First-principles data

PbSe, nanosheet, on the lattice of SnSe
functional: DFT (PBEsol)
EA: 3.15 eV

ordered Hf₀.₇₅Ti₀.₂₅S₂, nanosheet, +2% biaxial strain in its plane
functional: DFT (PBEsol)
softest optical mode frequency at q = 0 (negative if unstable): -69.74 1/cm